{"formula": "SrLaAsS", "sg": "R3m", "xc": "r2SCAN meta-GGA", "mean atomic volume [A^3/atom]": 29.1}